DFT results

According to PBE, the (101) face of L10 PdPt (thickness t = 11.4 Å) has a mean distance to the closest neighbouring atom of 2.764 Å, a z<sub>max</sub> − z<sub>min</sub> of the slab's atomic positions of 9.197 Å and a shortest interatomic distance d<sub>min</sub> of 2.744 Å. At the HSE06@PBE level, WMoO<sub>6</sub> (Pmn2<sub>1</sub>, No. 31) shows a calculated minimum vertical band gap of 3.688 eV. According to PBE, Ni-site Ga (GaNi) (site 1 of 2) in PtNi<sub>3</sub>Al<sub>4</sub> (P4/mmm, No. 123) (1/12 substitution) has an electronic density of states near the Fermi level (within about 0.4 eV) of 0.346 states/eV per atom. At the PET-OMat-S (machine-learned potential) level, Ga-site Fe (FeGa) in GaAlNAs (R3m, No. 160) (1/7 substitution) shows a substitution energy E<sub>sub</sub> of -0.5 eV. At the PBEsol level, the (010) face of SnGe<sub>4</sub>Se<sub>2</sub>Te<sub>3</sub> (Cm, No. 8) (thickness t = 8.2 Å) shows a surface energy γ of 0.3 J m-2. Experimentally, AlN (P63mc) has an ionisation energy of 9.5 eV (air-exposed epitaxial film, unchanged after sputter and anneal, synchrotron ARUPS). At the PBEsol level, the (10-10) face of wurtzite AlN (thickness t = 5.4 Å) shows an ionization potential of 5.8 eV. At the PBE level, S-site P (PS) (site 2 of 4) in Mg<sub>6</sub>S<sub>4</sub>SeTe (P3m1, No. 156) (1/16 substitution) (remark: doubtful) shows a total spin moment m<sub>s</sub> of the cell of 0.471 μB and a maximum site-projected spin moment of 0.061 μB. According to LDA, Ge-site Ga (GaGe) (site 4 of 4) in Ge<sub>4</sub>SiC (P3m1, No. 156) (1/16 substitution) (remark: doubtful: it includes the strain energy of another functional's geometry) has a substitution energy E<sub>sub</sub> of 0.1 eV.